Calculated properties

[r²SCAN] MnFeSi2 [P21], (101) face: workfunction = 4.87 eV
[r²SCAN] ScZn3 [Pm-3m], (221) face: workfunction = 3.79 eV
[r²SCAN+rVV10] Sr7Ge5N4 [P21/m], (001) surface: workfunction = 3.18 eV
[r²SCAN] MgAg2Sn [Fm-3m], (211) face: workfunction = 4.21 eV
[r²SCAN+rVV10] RhHg3 [Cmmm], (010) face: workfunction = 3.75 eV
[r²SCAN+rVV10] perovskite-type YRh3B [Pm-3m], (221) surface: workfunction = 4.19 eV
[r²SCAN] α-ThSi2-type LaSi2, (105) face: workfunction = 3.60 eV
[r²SCAN] Fe3Pt [Immm], (100) face: workfunction = 4.16 eV
[r²SCAN] Ti2MoC2 [C2/m], (20-1) face: workfunction = 3.96 eV
[r²SCAN] Ti2VC3 [Immm], (103) face: workfunction = 4.10 eV
[r²SCAN] Ca2MgPd3 [R-3m], (21-31) face: workfunction = 3.07 eV
[r²SCAN] KTlPb [P4/nmm], (001) face: workfunction = 2.54 eV
[r²SCAN] Mg2CoGaGe2 [P-4m2], (001) face, no spin: workfunction = 3.46 eV
[r²SCAN] Li8Sb [P-3m1], (01-13) face: workfunction = 3.11 eV
[r²SCAN+rVV10] ZrSnS [P4/nmm], (101) surface: workfunction = 4.69 eV
[PBEsol] Bi4In8Ga4O21 [Cm], (010) face: workfunction = 4.15 eV
[r²SCAN] Bi3S4 [R-3m], (0001) surface: workfunction = 4.80 eV
[r²SCAN+D4] Hf4Ta2C5 [R-3m], (01-18) face: workfunction = 3.66 eV
[r²SCAN] Sc6AsSe5 [C2/m], (10-1) face: workfunction = 3.08 eV
[r²SCAN] TiCr2SiB4 [Pmmm], (111) face: workfunction = 4.68 eV
[r²SCAN] C49-TiSi2, (150) face: workfunction = 4.46 eV; vs lab value: TiSi2 (Fddd): work function = 3.95 eV
[r²SCAN] VMn2Co3Ge3 [Pnma], (011) surface: workfunction = 4.50 eV
[PBEsol] alpha-TiO [C2/m], (101) face: workfunction = 2.78 eV; vs lab value: TiO (phase not stated): work function = 4.7 eV (photoemission spectroscopy)
[r²SCAN+D4] PtTe [P-3m1], (0001) face: workfunction = 4.71 eV
[r²SCAN] Y4InN3 [P63/mmc], (21-30) face: workfunction = 2.50 eV
[r²SCAN] Ta2Ru4ZnSn [R-3m], (11-26) surface: workfunction = 3.95 eV
[r²SCAN] TiRu2O6 [P21/c], (11-1) face: workfunction = 5.94 eV
[r²SCAN+rVV10] Pt2B [R-3m], (01-12) surface: workfunction = 5.48 eV
[r²SCAN] Sc4Hf2Tc3Al3 [P-3m1], (10-12) face: workfunction = 3.27 eV
[r²SCAN] Nb4NiGe [I422], (103) face, no spin: workfunction = 4.06 eV
[r²SCAN] Y2ZrN3 [P-3m1], (01-12) surface: workfunction = 1.74 eV
[r²SCAN] Ca3InO [Pm-3m], (211) surface: workfunction = 2.82 eV